Within PBE0+D3(BJ), ordered Sc0.5In0.5N [Fd-3m, no. 227] (remark: doubtful: it includes the strain energy of another functional's geometry) is found to have an energy per atom referenced to the R-3m atomic arrangement of 3.045 meV atom⁻¹.
Within GGA-PBEsol, HfWC2 [Fd-3m, no. 227] (remark: doubtful: it includes the strain energy of another functional's geometry) is found to have an energy per atom referenced to the R-3m atomic arrangement of 10.11 meV atom⁻¹.
ordered Mg0.5Zn0.5Se [P4/mmm, no. 123] was studied in GGA-PBEsol, where its energy per atom referenced to the R-3m atomic arrangement equals -5.584 meV atom⁻¹.
ordered AgCl0.5Br0.5 [Imma, no. 74] was studied in LDA (remark: doubtful: it includes the strain energy of another functional's geometry), where its energy per atom referenced to the R-3m atomic arrangement equals 1.934 meV atom⁻¹.
TiVC2 [P4/mmm, no. 123] was studied in GFN1-xTB (tight binding), where its energy per atom referenced to the R-3m atomic arrangement equals -25.27 meV atom⁻¹.
Within PET-OMat-S (machine-learned potential), Hf2CN [P4/mmm, no. 123] is found to have an energy per atom referenced to the R-3m atomic arrangement of 3.229 meV atom⁻¹.
Within MEAM (force field), CaMg [Pm-3m, no. 221] is found to have an energy per atom referenced to the R-3m atomic arrangement of -85.78 meV atom⁻¹.
Within SCAN, AgIn [C2/m, no. 12] (remark: doubtful: it includes the strain energy of another functional's geometry) is found to have an energy per atom referenced to the R-3m atomic arrangement of -10.84 meV atom⁻¹.
Within LDA, RhCo [P4/mmm] (remark: doubtful: the cells may be in different spin or electronic states, so their differences needn't come from the stated change) is found to have an energy per atom referenced to the R-3m atomic arrangement of -23.72 meV atom⁻¹.
CoCu [Imma] was studied in GGA-PBEsol (remark: doubtful), where its energy per atom referenced to the R-3m atomic arrangement equals 14.76 meV atom⁻¹.
Within r²SCAN, NaBiSe2 [Fd-3m, no. 227] (remark: doubtful: it includes the strain energy of another functional's geometry) is found to have an energy per atom referenced to the R-3m atomic arrangement of 1.466 meV atom⁻¹.
Within GGA-PBEsol, ordered PbS0.5Se0.5 [Imma, no. 74] is found to have an energy per atom referenced to the R-3m atomic arrangement of 4.777 meV atom⁻¹.